Simulation summary

Calculations on BrClSc2Te2 (Cm, monoclinic) with DFT (LDA) yield a theoretical direct gap E_g,dir of 1.913 eV.
Calculations on C14H4S12 (P-1, triclinic) with GW (G₀W₀@r²SCAN) yield a theoretical direct gap E_g,dir of 2.755 eV.